Simulation summary

crystal & case & theory & remark & result \\
\hline
an isolated pair of neutral Ne and Ir atoms & lowest electronic state found, classical scattering by the repulsive part of the potential, by centre-of-mass energy & scalar-relativistic r2SCAN & not checked against measurements & transport cross-section σ$_{tr}$ at E = 100 eV 3.37 Å²; transport cross-section σ$_{tr}$ at E = 300 eV 2.05 Å²; transport cross-section σ$_{tr}$ at E = 1000 eV 1.07 Å²; transport cross-section σ$_{tr}$ at E = 3000 eV 0.532 Å² \\
Hg–Pb pair (neutral atoms, isolated) & lowest electronic state found, classical scattering by the repulsive part of the potential, by centre-of-mass energy & scalar-relativistic CCSD(T) & not checked against measurements & transport cross-section σ$_{tr}$ at E = 100 eV 6.33 Å²; transport cross-section σ$_{tr}$ at E = 300 eV 4.23 Å² \\
Na–Te pair (neutral atoms, isolated) & lowest electronic state found, classical scattering by the repulsive part of the potential, by centre-of-mass energy & scalar-relativistic MP2 & not checked against measurements & transport cross-section σ$_{tr}$ at E = 100 eV 3.65 Å²; transport cross-section σ$_{tr}$ at E = 300 eV 2.21 Å²; transport cross-section σ$_{tr}$ at E = 1000 eV 1.09 Å² \\
an isolated pair of neutral Mo and W atoms & lowest electronic state found, classical scattering by the repulsive part of the potential, by centre-of-mass energy & scalar-relativistic r2SCAN & not checked against measurements & transport cross-section σ$_{tr}$ at E = 100 eV 4.63 Å²; transport cross-section σ$_{tr}$ at E = 300 eV 3.18 Å²; transport cross-section σ$_{tr}$ at E = 1000 eV 1.91 Å²; transport cross-section σ$_{tr}$ at E = 3000 eV 1.07 Å² \\
Kr–Lu pair (neutral atoms, isolated) & lowest electronic state found, classical scattering by the repulsive part of the potential, by centre-of-mass energy & scalar-relativistic CCSD(T) & not checked against measurements; less sure, as one determinant describes the pair poorly & transport cross-section σ$_{tr}$ at E = 100 eV 5.14 Å²; transport cross-section σ$_{tr}$ at E = 300 eV 3.18 Å²; transport cross-section σ$_{tr}$ at E = 1000 eV 1.75 Å² \\
an isolated pair of neutral As and Tc atoms & lowest electronic state found, classical scattering by the repulsive part of the potential, by centre-of-mass energy & scalar-relativistic LDA & not checked against measurements & transport cross-section σ$_{tr}$ at E = 100 eV 4.36 Å²; transport cross-section σ$_{tr}$ at E = 300 eV 2.78 Å²; transport cross-section σ$_{tr}$ at E = 1000 eV 1.50 Å²; transport cross-section σ$_{tr}$ at E = 3000 eV 0.807 Å² \\
Zn–Au pair (neutral atoms, isolated) & lowest electronic state found, classical scattering by the repulsive part of the potential, by centre-of-mass energy & scalar-relativistic Hartree-Fock & not checked against measurements & transport cross-section σ$_{tr}$ at E = 100 eV 4.72 Å²; transport cross-section σ$_{tr}$ at E = 300 eV 3.01 Å²; transport cross-section σ$_{tr}$ at E = 1000 eV 1.69 Å²; transport cross-section σ$_{tr}$ at E = 3000 eV 0.947 Å² \\
Pd–Pb pair (neutral atoms, isolated) & lowest electronic state found, classical scattering by the repulsive part of the potential, by centre-of-mass energy & scalar-relativistic PBE0 & not checked against measurements & transport cross-section σ$_{tr}$ at E = 100 eV 5.75 Å²; transport cross-section σ$_{tr}$ at E = 300 eV 3.79 Å²; transport cross-section σ$_{tr}$ at E = 1000 eV 2.18 Å²; transport cross-section σ$_{tr}$ at E = 3000 eV 1.22 Å² \\